First-principles data

crystal; space group; theory; result
Au11SrZn; C2/m, No. 12; r2SCAN; density of states at the Fermi level with spin-orbit coupling 0.28 per eV per atom
Co3Ni6Pt; P21/m, No. 11; r2SCAN; "density of states at the Fermi level with spin-orbit coupling 1.04 per eV per atom; cohesion energy calculated with SO coupling 4.64 eV/atom"
As2NiU; P4/nmm, No. 129; r2SCAN; density of states at the Fermi level with spin-orbit coupling 0.57 per eV per atom
K2Po5; C2/m, No. 12; r²SCAN+rVV10; density of states at the Fermi level with spin-orbit coupling 0.10 per eV per atom
PdPt2V; P4/mmm, No. 123; r2SCAN; density of states at the Fermi level with spin-orbit coupling 0.97 per eV per atom
Al3Au4Ca2Ge; P-4m2, No. 115; r2SCAN; density of states at the Fermi level with spin-orbit coupling 0.36 per eV per atom
Pd2PtZn2; Cmmm, No. 65; r2SCAN; density of states at the Fermi level with spin-orbit coupling 0.25 per eV per atom
Ag2GaSnSr; I4mm, No. 107; r2SCAN; density of states at the Fermi level with spin-orbit coupling 0.41 per eV per atom